DFT results

r2SCAN predicts that Ir2Nb2Y in I4/mmm has a mean net atomic charge of Y from Bader analysis of 1.75 e, a mean net atomic charge of Nb from Bader analysis of 1.14 e and a mean net atomic charge of Ir from Bader analysis of -2.02 e.